First-principles data

## orthorhombic Sm2O3 [Immm, #71]
r2SCAN+rVV10 results
ΔHf: -3.66 eV atom⁻¹
expt.: Sm2O3 (phase not stated): formation enthalpy -1810 kJ/mol

## triclinic Cs8NiAu8I15Br8 [P1, #1]
r2SCAN+rVV10 results
remark: the magnetic order is undecided
magnetic moment per atom: 0.04 μB/atom

## monoclinic La2SiO5 [P21/c, #14]
r²SCAN results
crystal elongation from the Wulff construction: 1.1
flatness of the Wulff construction: 1.119
proportion of the equilibrium particle surface occupied by the dominant facet type: 25 %
area-weighted mean surface energy from the Wulff construction: 0.91 J/m²
formation energy ΔEf for a 5 nm crystallite: -3.494 eV atom⁻¹
sphericity (Wulff construction): 0.91

## orthorhombic TiFe5 [Cmmm, #65], (331) surface
r²SCAN results
surface energy: 2.52 J/m²

## tetragonal Cu3GeS4 [I-42m, #121]
r2SCAN+rVV10 results
calculated density: 4.58 g/cc
formation energy with respect to competing phases: -17 meV atom⁻¹
cohesive energy: 4.03 eV atom⁻¹
density of states at the Fermi energy: 0.57 per eV per atom

## tetragonal Y2Sc2O [P4/mmm, #123]
r²SCAN results
magnetic moment per atom: 0.00 μB/atom

## ilmenite-type ZnGeO3 [R-3, #148]
r²SCAN results
ε∞ (r2SCAN): 4.09

## monoclinic Tl2CdCl8 [C2/m, #12], orbitals: Cd Cl Tl
r2SCAN+rVV10 results
Tl p contribution to the monolayer valence band maximum: 0.00 %
proportion of cadmium s states at the bottom of the conduction band of a free-standing single layer: 1 %
Cd-d weight at the CBM (freestanding layer): 0.00 %
proportion of chlorine s states at the bottom of the conduction band of a free-standing single layer: 4 %
Cl p contribution to the monolayer conduction band minimum: 48 %
proportion of thallium s states at the bottom of the conduction band of a free-standing single layer: 45 %

## orthorhombic LaAu3Si2 [Cmcm, #63]
r2SCAN+rVV10 results
magnetic moment per atom: 0.00 μB/atom

## rhombohedral Ca4ZnO5 [R-3m, #166]
r2SCAN+rVV10 results
atomic volume: 12.7 Å3/atom

## ZrZn2Ga [P4/mmm]
r²SCAN results
bulk modulus B: 112 GPa

## CoGeTe [Pbca]
r²SCAN results
atomic volume: 17.8 Å3/atom

## orthorhombic Ca2Pt2Pb [Fdd2, #43]
r²SCAN results
magnetic moment per atom: 0.00 μB/atom

## cubic Zr2TcIn [Fm-3m, #225], (110) surface
RPBE results
RPBE molecular adsorption energy of N2: -1.36 eV

## tetragonal Zr2Pd3Cd [P4mm, #99], (110) surface
r²SCAN results
surface energy: 1.43 J/m²

## Hf2Sb3Te [Pnnm], (110) surface
r2SCAN+rVV10 results
WF: 4.48 eV

## monoclinic Nb3N2 [C2/m, #12]
r²SCAN results
bulk modulus B: 274 GPa

## hexagonal SrO [P63/mmc, #194]
r²SCAN results
ΔHf: -2.89 eV atom⁻¹
expt.: SrO (Fm-3m): formation enthalpy -592 kJ/mol (298 K)

## trigonal LaCrTeO6 [P-31c, #163], neutral oxygen monovacancy (VO), oxygen-rich environment
r2SCAN+U results
defect formation enthalpy ΔHf: 3.72 eV

## monoclinic YScO2(O2) [Cm, #8]
HSE results
calculated direct band gap: 5.60 eV
calculated electronic band gap Eg with SOC included: 5.47 eV

## orthorhombic Ba3Sr4O7 [Immm, #71], strontium monovacancy (VSr)
the study of a defect in DD-RSH-CAM (with r2SCAN's lattice and size correction) results
defect acceptor ionization energy EA − EV from DD-RSH-CAM: 1.41 eV
depth of the deepest CTL from the closest band edge (DD-RSH-CAM functional): 1.70 eV

## orthorhombic Y2W3Si4 [Pnma, #62]
r²SCAN results
calculated density: 9.30 g/cc
formation energy with respect to competing phases: -37 meV atom⁻¹
cohesive energy: 6.19 eV atom⁻¹
density of states at the Fermi energy: 0.31 per eV per atom

## tetragonal SrCu4Al2 [I4/mcm, #140]
r²SCAN results
calculated density: 5.76 g/cc
formation energy with respect to competing phases: 25 meV atom⁻¹
cohesive energy: 3.75 eV atom⁻¹
density of states at the Fermi energy: 0.42 per eV per atom

## rhombohedral NaBa3NbO6 [R-3c, #167]
DD-r2SCANH with spin-orbit coupling results
DD-r2SCANH minimum direct gap minus fundamental gap: 0.00 eV

## tetragonal MgTa3Os4 [I4/mmm, #139], (116) surface
r²SCAN results
surface energy: 2.90 J/m²

## CuAu-ordered In0.5Al0.5As [P-4m2, #115]
r²SCAN results
magnetic moment per atom: 0.00 μB/atom

## Zr2AuSb3 [P-4m2]
r2SCAN+rVV10 results
remark: with most of the surface rearranged
area-weighted mean surface energy from the Wulff construction: 0.654 J/m²
proportion of the equilibrium particle surface occupied by the dominant facet type: 38 %
flatness of the Wulff construction: 1.34
crystal elongation from the Wulff construction: 1
sphericity (Wulff construction): 0.93
formation energy ΔEf for a 5 nm crystallite: -0.267 eV atom⁻¹

## orthorhombic W7Mo5 [Cmmm, #65], (150) surface
r²SCAN results
WF: 4.13 eV

## orthorhombic Nb12InSn3 [Pmmm, #47], (111) surface
r²SCAN results
WF: 3.90 eV

## rock-salt CdO
r2SCANh results
ΔHf: -1.25 eV atom⁻¹
expt.: formation enthalpy -61 kcal/mol (NaCl structure)

## Ag3F8 [P21/c]
r²SCAN results
bulk modulus B: 28 GPa

## orthorhombic Nb3CP [Cmcm, #63], (130) surface
BEEF-vdW, on RPBE's structures results
BEEF-vdW hydrogen adsorption energy E_ads: -0.76 eV